| Crystal | Space group | System | Theory | Computed energy band gap [eV] |
|---|---|---|---|---|
| Cd2Sn2SSe3 | Pmm2 | on the lattice of Pb2Sn2SSe3 | HISS | 0.73 |